| formula | case | theory | remark | energy relative to AbC AccA stacking [meV per unit cell] |
|---|---|---|---|---|
| bilayer of GaSe-type GaInSe2 (Se-In-Ga-Se from the bottom) on SnSe2 in AbC BaaB stacking | atomic planes listed from the bottom, A/B/C for anions, layers strained to share one in-plane unit cell | HSE06-D3(BJ) on r²SCAN+rVV10 geometries | not checked against measurements; sensitive to the layer spacing, which this method didn't relax | 10.08 |